Computed values

Within r2SCAN meta-GGA, KCa2La2Fe2TiSbO12 (P-1) is found to have a Debye mean of the sound speeds of 3.38 km/s, a highest sound speed in any direction of 5.97 km/s, a lowest sound speed in any direction of 2.69 km/s, an acoustic impedance of a polycrystal of 26.1 MRayl and a least lattice thermal conductivity at 300 K by Cahill's model of 0.98 W/(m K).

Hg₃Ge₂₃ (Pm-3n) was studied in r2SCAN meta-GGA, where its net magnetic moment equals 0.00 μB per atom.

Within r2SCAN meta-GGA, Pr2SeS2 (Pnma) (temperature: 300, doping: 20) is found to have a conductivity mass with 10²⁰ electrons per cm³ at 300 K of 0.53 mₑ, a complexity factor with 10²⁰ electrons per cm³ at 300 K of 0.9, a peak power factor with electrons at 300 K for 10 fs of 2.9 μW/(cm K²), a peak power factor with electrons at 300 K for 10 fs along the best axis of 3.4 μW/(cm K²), a ratio of the best axis's peak power factor with electrons at 300 K to the worst axis's at that doping of 1.4 and a conductivity mass with 10²⁰ holes per cm³ at 300 K of 1.07 mₑ.

Sc9Bi5O5 (P4/n) was studied in r2SCAN+rVV10, where its density equals 6.89 g/cm³, its energy above competing phases equals 25 meV/atom, its cohesive energy equals 5.57 eV/atom and its states at Fermi level equals 0.31 per eV per atom.

Within DFT (PBEsol), KZr₂O₂N (P-3m1) is found to have a net magnetic moment of 0.00 μB per atom.

Within r2SCAN meta-GGA, the (211) surface plane of Sc₅MgCu₄ (P4/m) is found to have a surface energy of 1.40 J/m².

Ra₂Pt (P-3m1) was studied in r2SCAN+rVV10, where its net magnetic moment equals 0.00 μB per atom.

CrRuB₈ (P2₁/c) was studied in r2SCAN meta-GGA, where its shear modulus equals 226 GPa and its Young's modulus equals 528 GPa.

KFe12Sb6 (P-31m) was studied in r2SCAN meta-GGA, where its volume equals 17.9 Å³ per atom.

Within r2SCAN meta-GGA, EuHfS₃ (Pnma) is found to have a calculated band gap of 0.15 eV.

Within HSE06 hybrid DFT, KCuThSeS2 (Cmcm) is found to have a net magnetic moment of 0.00 μB per atom.

Within r2SCAN meta-GGA, Ti3TaC4 (Pm-3m) is found to have a formation energy of -0.94 eV per atom.

Within r2SCAN meta-GGA, Ba₃MgSn₃ (Pmmn) is found to have a density of 5.06 g/cm³, an energy above competing phases of 14 meV/atom, a cohesive energy of 3.28 eV/atom and a states at Fermi level of 0.19 per eV per atom.

Within r2SCAN meta-GGA, KTaN2 (Pna21) is found to have a bulk modulus of 58 GPa.

Within r2SCAN meta-GGA, the (105) surface plane of SmTc₂Ge₂ (I4/mmm) is found to have a surface energy of 1.44 J/m².

Within r2SCAN meta-GGA, ZnBeSi2N4 (P21) is found to have a formation energy of -1.14 eV per atom.

The (010) surface of Pt3Ag2B (Cmcm) (slab: large) was studied in learned potential, on a structure that it relaxed and DFT didn't, where its adsorption energy of OH by a learned potential, on a structure that it relaxed and DFT didn't equals -0.69 eV, its adsorption energy of OOH by a learned potential, on a structure that it relaxed and DFT didn't equals 3.81 eV and its adsorption energy of OH less that of OOH by a learned potential, on a structure that it relaxed and DFT didn't equals -4.50 eV.

Cu17S8 (P2) was studied in r2SCAN+rVV10, where its formation energy equals -0.12 eV per atom.

LiCrF₆ (P-1) was studied in r2SCAN+U+rVV10, where its shear modulus equals 14 GPa and its Young's modulus equals 34 GPa.

MoSbAsTe₂ (P3m1) was studied in HSE06+D3, where its net magnetic moment equals 0.00 μB per atom.

The (011) surface plane of Cu₂GeTeSe₂ (Imm2) was studied in r2SCAN meta-GGA, where its surface energy equals 0.37 J/m².

Within r2SCAN meta-GGA, the (12-30) surface plane of LiPb₃SiSe₄I₃ (P6₃) (remark: perhaps lowered by a distortion) is found to have a surface energy of 0.23 J/m².

Within HSE06+TS (on r2SCAN+rVV10's structures), SnTe (Pnma) (scheme: MBD-FI, parts: layers) is found to have an exfoliation energy in HSE06+TS of 28.7 meV/Å².

Within r2SCAN meta-GGA, BaReAsO7 (P21) is found to have a shear modulus of 20 GPa and a Young's modulus of 48 GPa.

NaRh₃O₆ (C2/m) was studied in r2SCAN meta-GGA, where its formation energy equals -1.04 eV per atom.

TlTbS₂ (R-3m) was studied in r2SCAN+rVV10, where its bulk modulus equals 53 GPa.

Within r2SCAN meta-GGA, Ni3ZnB (Pm-3m) is found to have a density of 7.81 g/cm³, an energy above competing phases of 147 meV/atom, a cohesive energy of 4.46 eV/atom and a states at Fermi level of 0.80 per eV per atom.

B₂AsP (P-4m2) was studied in HSE06 hybrid DFT, where its calculated least direct gap equals 1.99 eV, its calculated band gap with spin-orbit coupling equals 1.74 eV, its density equals 4.22 g/cm³ and its energy above competing phases equals 27 meV/atom.

Within r2SCAN meta-GGA, HfNbB₂ (Cmcm) is found to have a formation energy of -0.75 eV per atom.

Within r2SCAN+U, LiNiVO4 (P4122) (remark: the magnetic order is undecided) is found to have a net magnetic moment of 0.29 μB per atom.

Within r2SCAN meta-GGA, CuFeS₂ (P-4m2) is found to have a net magnetic moment of 0.00 μB per atom.

Within r2SCAN meta-GGA, the (001) surface plane of HfCu₂ (I4/mmm) is found to have a work function of 4.81 eV.